compound  method  remark  n-type Schottky barrier [eV]  p-type Schottky barrier [eV]
NiAs(10-10) on Mg4Nb2O9(0001)  r²SCAN+rVV10 with HSE06 band edges  this method failed a lab check: a barrier's change between two metals on one substrate  3.69  1.55